Computed values

Q: What does r2SCAN give for trigonal ordered Fe2Ge0.5Si0.5 in P3m1?
A: The formation enthalpy is -0.06 eV/atom.

Task: estimate the r2SCAN result for triclinic zinc hafnium nitride (Zn4HfN4) in P1.
Answer: formation enthalpy -0.45 eV/atom

Task: estimate the r²SCAN+rVV10 result for triclinic VSb2Se7 in P-1.
Answer: formation enthalpy -0.37 eV/atom

Q: What does r2SCAN give for monoclinic CaSiAs2S6 in P2_1?
A: The formation enthalpy is -0.76 eV/atom.

Q: What does r²SCAN+rVV10 give for orthorhombic NaTl2CuSiTe4 in Ima2?
A: The formation enthalpy is -0.35 eV/atom.

Task: estimate the r2SCAN result for BaCr2O4 in Fd-3m.
Answer: formation enthalpy -2.43 eV/atom

Task: estimate the r2SCAN result for tetragonal Fe-Au compound FeAu2 in I4/mmm.
Answer: formation enthalpy 0.05 eV/atom

Task: estimate the r²SCAN+rVV10 result for monoclinic PtOF2 in P2_1/c.
Answer: formation enthalpy -1.16 eV/atom